Calculated properties

When the reaction Co(acac)3* → Co(CH3C(O)CHC(CH2)O)(acac)2* + H* on Co/Si-terminated CoSi(100) precovered with 10.2 H per nm² (1.56 nm² cell, acac: acetylacetonate) is calculated with harmonic transition-state theory on rev-vdW-DF2 (remark: this method missed its lab check on clean surfaces' barriers; may be too fast, as any rise to the separated fragments isn't counted), the log10 of the forward rate constant in s⁻¹ at 200 °C is 0.5, the log10 of the forward rate constant in s⁻¹ at 300 °C is 2.1, the log10 of the forward rate constant in s⁻¹ at 400 °C is 3.2 and the log10 of the unblocked reaction probability per gas-surface encounter at 300 °C (no blocking by the layer) is -11.3. When Co substituting for Al at the Σ5 (210)[001] symmetric tilt grain boundary in CsCl-type NiAl (1.36 solute atoms per nm²) is calculated with PBEsol + Landauer transport (remark: the same calculation in r2SCAN missed its lab check on pure metals' clean boundaries; what a magnetic solute adds depends strongly on the functional; the functionals differ on the solute's moment; may not be converged), the RA_↑ is 1.69 fΩ m² and the spin-down specific resistance is 1.88 fΩ m². When a surface Co atom (bonded to 9 Co, and to C of the adsorbate; 0.1 Å above the adsorbate-free surface's top heavy atom; one of 2 alike) beside the adsorbed product of the step OMe* → O* + CH3* (earlier: OMe is adsorbed alone) on bare (0001)-oriented cobalt surface (coverage = 1.19/nm2) is calculated with PBEsol ΔSCF on r2SCAN+rVV10 geometries (remark: the product may have lower forms; about the mean of a spin-split line), the ΔBE(Co 2p3/2) vs. the substrate peak is -0.10 eV. When the formation of [RhCl4(H2O)2]⁻ from [RhCl3(H2O)3] and Cl⁻ in water with release of H2O is calculated with PBE0-D3(BJ)/SMD//B3LYP-D4 with no outer waters (remark: the same calculation in ωB97M-V/SMD missed its lab check; the method's mean absolute error on like measurements is 10.0 log units), the log10 of the association constant at 25 °C is 8.2. We ran HSE06 on r2SCAN+rVV10 geometries on an AbbA-BccB-CaaC-AccA-stacked 4-layer GaSe (site letters run upward through the stack, cations lowercase and anions uppercase) (remark: not checked against measurements) and found that its valence band edge position E<sub>V</sub> relative to E<sub>vac</sub> above the slab (at 0.08 of the path from Γ to M) is -5.741 eV, its layer 1 contribution to the VBM (layers counted from the bottom) is 13 %, its layer 2 contribution to the VBM (layers counted from the bottom) is 36 %, its layer 3 contribution to the VBM (layers counted from the bottom) is 37 %, its layer 4 contribution to the VBM (layers counted from the bottom) is 14 % and its CBM at Γ vs. vacuum (top surface) is -3.615 eV. When the band of the Si-O stretch of OH bonded to Si (mixed with the bend of OH bonded to Si; motion of the slab's own bonds; the lower in wavenumber of 2 such; 2 modes per cell) at the reacting site before the step O-SiMe3* + AlMe2(OiPr) → O-AlMe(OiPr)* + SiMe4 (earlier: SiMe3(NMe2) binds at O-H and loses NMe2 as HNMe2) on α-cristobalite SiO<sub>2</sub>(101) surface with 4.9 single silanol groups per nm² (supercell cross-section 1.6 nm²) is calculated with rev-vdW-DF2 (remark: such values missed their lab check in r2SCAN+rVV10), the intensity-weighted average harmonic wavenumber is 883 cm-1. We ran PW6B95-D3(BJ)//ωB97X-D3(BJ) on the gas-phase silylation Co(tmeda)Cl2 + SiH2Cl2 → Co(SiHCl2)(tmeda)Cl + HCl (tmeda: tetramethylethylenediamine) (remark: not checked against measurements) and found that its enthalpy of reaction at 298 K is 111.4 kJ mol⁻¹. We ran r2SCAN-D4/SMD//B3LYP-D4 on aqueous-phase scission of the aluminum–nitrogen bond in Al(OH)F(H<sub>2</sub>O)-NHAl(OH)<sub>2</sub>(H<sub>2</sub>O) (a molecular model for AlN) by the OH⁻ ion (1 M etchant, +3 explicit H2O, hydrolytic cleavage) (remark: this method missed its lab check; the change with temperature is unreliable; the metal has fewer neighbors than in many solids, so may react far more easily than its film; the metal may hold too few waters; ωB97M-V's barriers on metals are below measured ones; forms with a further bridge, which can be much lower, were left out) and found that its log10 of the per-bond transition state theory rate in s⁻¹ at 80 °C in 1 M etchant is 6.4. When an O atom (neighbours In at 2.03 Å (which has 6 O), In at 2.05 Å (6 O), In at 2.10 Å (6 O)) in amorphous In-Ga-Zn-O (In:Ga:Zn = 3:1:1) (non-defective cell, melt-quench realization 8, spectrum broadened by 1 eV, photon energies calibrated using the experimental ZnO peak) is calculated with LAK with a full core hole on r2SCAN geometries (remark: not checked against measurements; a learned potential made the glass), the O K-edge XANES peak height (absolute cross section, peak 1 of 4) is 0.90 Mb, the O K-edge XAS intensity at the top of peak 2 of 4 (as a cross section) is 0.71 Mb, the σ<sub>abs</sub> at the 3rd of 4 O K-edge peaks is 0.67 Mb and the maximum cross-section of the 4th of 4 peaks in the O K-edge absorption spectrum is 0.62 Mb. We ran DD-PBE0 on HSE06 geometries on a complex of an interstitial Li atom and C substituting for O in monoclinic HfO<sub>2</sub> (charge 0, spin 1/2, on the O site with 4 Hf at a mean 2.20 Å, about C1 symmetry, nucleus: Hf with 6 O at 2.03 to 2.25 Å and 1 C at 2.31 Å, 2.31 Å from the atom with the most spin) and found that its net unpaired spin inside the atomic Voronoi polyhedron is 0.095 electrons. When a complex of an interstitial H atom and La substituting for Zr in monoclinic ZrO<sub>2</sub> (space group #14) (charge +1, spin 1/2, about C1 symmetry, nucleus: Zr with 7 O at 2.03 to 2.32 Å, 3.95 Å from the atom with the most spin) is calculated with DD-PBE0 on HSE06 geometries (remark: a lower, rearranged state exists), the quadrupole interaction constant eQV_zz/h for zirconium-91 is 24.9 MHz and the net unpaired spin inside the atomic Voronoi polyhedron is 0.006 electrons. We ran r2SCAN+rVV10 on Si-doped tetragonal Hf<sub>0.75</sub>Zr<sub>0.25</sub>O<sub>2</sub> (P42/nmc) with 6.25% of the cation sites substituted (σ = 0, single SQS configuration, Hf<sub>23</sub>Zr<sub>7</sub>Si<sub>2</sub>O<sub>64</sub>) (remark: the tetragonal cell is distorted, and is tetragonal only on average) and found that its crystal volume per cation-sublattice site is 33.01 Å³. We ran DFT (r2SCAN) on TaAl<sub>3</sub> (space group #139) (D0₂₂, [110] uniaxial compression, all other stress components zero) and found that its ΔV/V<sub>0</sub> at a compressive strain of 0.8% is -0.6 %, its ΔV/V<sub>0</sub> at a compressive strain of 2% is -1.5 %, its ΔV/V<sub>0</sub> at a compressive strain of 4% is -3.0 %, its ΔV/V<sub>0</sub> at a compressive strain of 6% is -4.5 %, its ΔV/V<sub>0</sub> at a compressive strain of 8% is -6.0 % and its ΔV/V<sub>0</sub> at a compressive strain of 10% is -7.6 %. When the reaction MoCl5* + Al* → MoCl4* + AlCl* on Mo(110) precovered with 14.3 Al per nm² (1.12 nm² cell) is calculated with optB88-vdW//rev-vdW-DF2 (remark: the same calculation in rev-vdW-DF2 missed its lab check on clean surfaces' barriers; it may split as it lands; a lower path, on which other bonds change too, may exist), the barrier height from the separately adsorbed reactants is 0.72 eV. We ran hybrid DFT (HSE06) on a regular Hf atom (as a self-trapping site) near the interface of HfO2/SiO2 on Si(110) (0.5 Å into the amorphous SiO2 from interface 3, the second interface of SiO2 with HfO2, at a site bonded to 5 O) (remark: one site in one model) and found that its net spin polarization N↑ − N↓ in charge state 0 is 0.00 Bohr magnetons. We ran r2SCAN+rVV10 on one HF molecule on free-standing monolayer h-BN with a triangular 16-atom hole (ten B and six N) whose 12 rim atoms are replaced by O (the relaxed defect's two sides differ, and one is called the upper, in its physisorption well on the way out below) and found that its calculated zone-center energy gap in a periodic sheet of 112 atoms is 5.57 eV. When diffusion of the pair of substitutional Ta and a vacancy on Al sites in bulk θ-CuAl2 is calculated with DFT (PBEsol) (remark: not checked against measurements), the migration barrier E<sub>m</sub> is 1.47 eV. We ran r2SCAN on HSE06 geometries on a complex of an interstitial F atom and S substituting for C in 4H-SiC (4H polytype, charge 0, spin 1/2, on the hexagonal site of C, about Cs symmetry, nucleus: Si with 3 C at 1.84 to 1.85 Å and 1 S at 2.16 Å, with the most spin) (remark: probably depends on the cell's size) and found that its net unpaired spin inside the atomic Voronoi polyhedron is 0.192 electrons. We ran binary-encounter-Bethe (BEB) theory on G0W0 levels//ωB97X-D3(BJ) on gaseous CHCl2I (name: dichloroiodomethane) (remark: not checked against measurements) and found that its incident electron energy at maximum ionization cross section is 64 eV. When interstitial N in Ta (space group Im-3m) (most stable site, N next to 6 Ta) is calculated with DFT (r2SCAN), the closest N-Ta contact is 2.03 Å and the N offset from the nearest ideal Ta position is 1.65 Å. When bromine trapped by the ruthenium vacancy in Ru<sub>2</sub>Al<sub>3</sub> (space group #139) (Br coordinated by 4 Ru and 5 Al, one Al displaced from its site onto the Ru sublattice, vacancy formation energy included, Br from HBr with H<sub>2</sub> as by-product, removed Ru referenced to elemental Ru) is calculated with r2SCAN+rVV10 on rescaled r2SCAN geometries (remark: not checked against measurements), the dissolution energy neglecting zero-point vibrations is 4.75 eV and the zero-point-corrected dissolution energy (zero-point term from r²SCAN) is 4.76 eV. We ran RPBE on an individual Pd atom on the (100) surface of Cu (remark: the same calculation in r2SCAN+rVV10 missed its lab check on metal adatoms) and found that its ΔE<sub>ads</sub> from the free atom (negative = exothermic) is -2.867 eV. We ran r2SCAN+rVV10 on a surface Y atom (bonded to 5 O; 1.6 Å below the adsorbate-free surface's top heavy atom; one of 2 alike) beside the adsorbed product of the step O-H* + AlMe3 → O-AlMe2* + CH4 on hydroxylated bixbyite Y2O3(111), with 3.1 bridging OH per nm² (coverage 0.52 per nm²) (remark: the product may have lower forms) and found that its shortest Y-O bond distance is 2.21 Å and its max. Y-O bond distance is 2.24 Å. We ran DD-PBE0 on HSE06 geometries on P on Si's site next to Ti on Si's site in beta-Si3N4 (space group P63/m) (charge 0, spin 1/2, about C1 symmetry, nucleus: Ti with 4 N at 1.91 to 1.98 Å, part of the defect and with the most spin) (remark: transition-metal guests' couplings missed their lab check; the orbital term is left out, and may be large) and found that its dipolar hyperfine constant T for ⁴⁷Ti (A∥ = a<sub>iso</sub> + 2T) is -14.2 MHz.